With r2SCAN+D3(BJ)-ATM, we obtain for Y5N in R-3m a volume of 26.6 Å³/atom.
Calculations on SnMoS$_2$Te$_2$ in P$\bar{6}$m2 with rev-vdW-DF2 yield a volume of 23.6 Å³/atom.
Measurements on unstrained CuGaTe2 (chalcopyrite, I-42d) find a band gap of 1.18 eV. Calculations on CuGaTe$_2$ in Pm ((001) in-plane biaxial strain of +0.8%) with HSE06+D3(BJ) yield a calculated smallest direct gap of 0.909 eV.
Calculations on Fe$_2$Mn in C2/m with HSE06 yield a density of states within about 0.4 eV of the Fermi level of 0.382 states/eV per atom and a largest spin moment on one atom of 3.415 μB.
Calculations on Ag$_3$Te$_6$BrCl$_2$ in P1 (at 1.5 GPa) with LDA (remark: doubtful: the average over energy may be far from the value at the Fermi level itself, and can even change the other way) yield a density of states within about 0.4 eV of the Fermi level of 0.252 states/eV per atom.
Calculations on C30H20OTe in P-1 with HSE06+D3(BJ) (remark: doubtful: it includes the strain energy of another functional's geometry) yield a formation energy of 0.04 eV/atom.
With r2SCAN, we obtain for MgV2S4 in Fd-3m a net magnetic moment of 0.57 μB/atom.
Calculations on BiGaSeO6 in P312 with HSE06 yield a volume of 12.0 Å³/atom.